DFT results

Compound, Space group, Method, Remark, Energy of mixing from CaZnSn and BaZnSn in the P63mc structure [meV/atom]
ordered Ba0.25Ca0.75ZnSn, Cm, DFT (PBEsol), doubtful: the cell and its end members may not have kept one structure, 26.99